formula; case; functional; remark; defect level (+2/+1) above the valence band edge of monolayer WSe₂ [eV]
an O vacancy near the interface of amorphous HfO2 on monolayer WSe2; 3.2 Å into the amorphous HfO2 from interface 1, at a site bonded to 3 Hf; HISS; "one site in one model; a nearby site is lower; a lower state of another sort isn't counted; the defect moves or rebonds away from this site; a lower structure may be missing; the same calculation in HSE06 missed its lab check"; 1.45